Calculated properties

Hg4STe3 in P-4m2, Sb substituting for Te (site 2 of 2), 8.33% Sb
functional: r2SCAN+rVV10
remark: doubtful: the moment doesn't fit the electron count, so bands are partly filled on this k-mesh
net spin moment of the cell: 0.748 μB
largest spin moment on one atom: 0.127 μB

FeF2 in Pa-3, neutral F vacancy, 24-atom cell
functional: GGA-PBEsol
net spin moment of the cell: 31 μB
largest spin moment on one atom: 3.496 μB

cadmium stannate (Cd2SnO4) in Pbam, #55, Be_{Sn}, 1 in every 4 substituted
functional: r2SCAN+D3(BJ)
remark: doubtful: the cell isn't fully relaxed
net spin moment of the cell: 2 μB
largest spin moment on one atom: 0.536 μB

Bi3Te2S in P-3m1, W substituting for Bi (next to 3 S), 16.7% W
functional: rSCAN
net spin moment of the cell: 3.001 μB
largest spin moment on one atom: 2.590 μB

ordered Hg0.125Zn0.875S0.5Te0.5 in P3m1, #156, neutral V_{Zn} (site 4 of 7), calculated in a cell of 48 atoms
functional: PBEsol+D3(BJ)
remark: doubtful
net spin moment of the cell: 0.108 μB
largest spin moment on one atom: 0.014 μB

Mn2Cr3GaS8 in R-3m, neutral Cr vacancy, 28-atom cell
functional: r²SCAN
net spin moment of the cell: 1.992 μB
largest spin moment on one atom: 4.029 μB

Rb2GeClBr3 in Immm, #71, neutral V_{Br} (6-fold site), calculated in a cell of 35 atoms
functional: vdW-DF2
net spin moment of the cell: 1 μB
largest spin moment on one atom: 0.301 μB

Cs4Re6Se13 in C2/c, #15, Os_{Re} (site 2 of 3), 1 in every 12 substituted
functional: r²SCAN
net spin moment of the cell: 1 μB
largest spin moment on one atom: 0.286 μB

ordered Mg0.375Zn0.625S in P3m1, #156, P_{S} (site 5 of 8), 1 in every 24 substituted
functional: r²SCAN
net spin moment of the cell: 1 μB
largest spin moment on one atom: 0.463 μB

HgB4O7 in Pmn21, neutral B vacancy (site 2 of 2), 48-atom cell
functional: r²SCAN
net spin moment of the cell: 3 μB
largest spin moment on one atom: 0.575 μB

Sn5Si7 in Pmm2, #25, neutral V_{Si} (site 4 of 7), calculated in a cell of 24 atoms
functional: rSCAN
net spin moment of the cell: 0.094 μB
largest spin moment on one atom: 0.021 μB

ordered Ga0.75Al0.25N in I-42m, #121, neutral V_{Ga} (site 2 of 2), calculated in a cell of 32 atoms
functional: HSE
remark: doubtful
net spin moment of the cell: 0.500 μB
largest spin moment on one atom: 0.090 μB

SrLaCoH6 in F-43m, #216, neutral V_{La}, calculated in a cell of 36 atoms
functional: rev-vdW-DF2
remark: doubtful
net spin moment of the cell: 0.001 μB

TeOSe in P2_1/m, #11, Sb_{Se}, 1 in every 8 substituted
functional: r2SCAN+D3(BJ)
net spin moment of the cell: 1 μB
largest spin moment on one atom: 0.399 μB

RbSc5Te8 in C2/m, #12, neutral V_{Te} (site 1 of 4), calculated in a cell of 28 atoms
functional: SCAN+rVV10
remark: doubtful: the moment doesn't fit the electron count, so bands are partly filled on this k-mesh
net spin moment of the cell: 1.335 μB
largest spin moment on one atom: 0.194 μB

strontium stannate (SrSnO3) in Imma, #74, vanadium atom occupying a Sn lattice site, 1 in every 6 substituted
functional: GGA-PBEsol
net spin moment of the cell: 1 μB
largest spin moment on one atom: 0.814 μB

Ca2WO5 in C2, Sc substituting for Ca, 1 in 8
functional: r2SCAN+D3(BJ)-ATM
remark: doubtful
net spin moment of the cell: 0.333 μB
largest spin moment on one atom: 0.079 μB

RhBiS2 in R-3m, Mn substituting for Rh, 25% Mn
functional: HISS
remark: doubtful
net spin moment of the cell: 3.904 μB

Na2PdH4 in I4/mmm, #139, Fe_{Pd}, 1 in every 4 substituted
functional: r2SCAN+rVV10
net spin moment of the cell: 2 μB
largest spin moment on one atom: 1.742 μB

HgZn2S2Te in P3m1, #156, P_{Te} (next to 4 Zn), 1 in every 8 substituted
functional: PBEsol0
remark: doubtful
net spin moment of the cell: 0.000 μB
largest spin moment on one atom: 0.093 μB

ordered Mg0.5Cd0.5S0.75Se0.25 in Cm, #8, neutral V_{Mg} (next to 3 S and 1 Se), calculated in a cell of 32 atoms
functional: MGGAC
net spin moment of the cell: 1.999 μB
largest spin moment on one atom: 0.320 μB

calcite-type iron borate in R-3c, #167, neutral V_{Fe}, calculated in a cell of 40 atoms
functional: LAK
net spin moment of the cell: 2 μB
largest spin moment on one atom: 4.163 μB

ReOF2, Mn_{Re} in a sheet, 1 in every 8 substituted
functional: r2SCAN+rVV10
net spin moment of the cell: 0.000 μB
largest spin moment on one atom: 2.720 μB

Lu2MnSe4 in I41/amd, Hf substituting for Lu, 1 in 8
functional: r²SCAN
remark: doubtful: the moment doesn't fit the electron count, so bands are partly filled on this k-mesh
net spin moment of the cell: 19.12 μB
largest spin moment on one atom: 4.448 μB